Task: estimate the r²SCAN result for Cr1 N5 Ti2 Zr2 (I4mm, No. 107) (remark: not the ground state).
Answer: mean density of states in a window of roughly ±0.4 eV centred on EF 0.364 states/eV per atom, DOS spin polarization near EF 0.54 % and highest spin magnetic moment among all atomic sites 2.615 μB

Task: estimate the r2SCAN+rVV10+SOC result for L12 Ni3Sn (Pm-3m, No. 221).
Answer: mean density of states in a window of roughly ±0.4 eV centred on EF 0.759 states/eV per atom